DFT results

Task: estimate the DFT-r2SCAN result for the (010) facet of Ba2GeO2Te2 in P21/m (t_film = 9.6 Å).
Answer: E_vac − E_CBM 3.3 eV

Q: What does DFT-r2SCAN give for the (010) surface of Sr2CaGa2Ge2 in Immm (6.9 Å film)?
A: The workfunction is 3.4 eV.

Q: What does DFT-HSE06 give for the (11-20) facet of Sc4PtNi2Au in R-3m (t_film = 11.4 Å)?
A: The workfunction is 3.5 eV.

Q: What does r2SCAN+rVV10 give for a neutral Si vacancy defect (next to 2 Hf, 6 Ni and 1 Ti) in Hf2TiNi4Si4 in Immm (33-atom cell, chemical potentials of the pure elements)?
A: The E_f is 3.8 eV.

Q: What does DFT-PBEsol give for ZrNiSi in I4/mmm?
A: The ΔE_f is -0.9 eV/atom.

Q: What does DFT-r2SCAN give for the (001) facet of Au5Ag6Ga in Immm (t_film = 17.9 Å)?
A: The electronic density of states near the Fermi level (within about 0.2 eV) is 0.241 states/eV per atom.

Q: What does DFT-PBEsol give for the (11-20) facet of Na2Li2CaBi2 in R-3m (t_film = 7.4 Å)?
A: The E_vac − E_CBM is 3.4 eV.

Q: What does HSEsol give for a Si atom occupying a Ga lattice site (next to 1 P and 3 Sb) in InGa4P2Sb3 in Cm (1-in-12 replacement)?
A: The electronic density of states near the Fermi level (within about 0.4 eV) is 0.166 states/eV per atom.

Task: estimate the DFT-HSE06 result for BaLa2RuO6 in R-3.
Answer: calculated energy gap between occupied and unoccupied states 2.109 eV and largest local magnetic moment (spin contribution) 1.416 μB

Task: estimate the DFT-r2SCAN result for the (100) surface of YPd3Au4 in Immm (9.9 Å film).
Answer: surface energy γ 1.4 J/m2

Q: What does DFT-r2SCAN give for the (010) surface of CoPdNi3 in Cm (7.6 Å film)?
A: The net spin moment is 0.9 Bohr magnetons per atom.

Task: estimate the DFT (LDA) result for the (11-20) surface of WTi2SiC4 in P3m1 (8.1 Å film).
Answer: workfunction 4.0 eV